Simulation summary

neutral Ne atom interacting with a neutral Cs atom in vacuum, spin-polarized (unrestricted), lowest state found by scalar-relativistic r²SCAN → net number of unpaired electrons at 1.3 Å 1, net number of unpaired electrons at 1.4 Å 1, net number of unpaired electrons at 1.5 Å 1, net number of unpaired electrons at 1.6 Å 1, net number of unpaired electrons at 1.8 Å 1, net number of unpaired electrons at 2 Å 1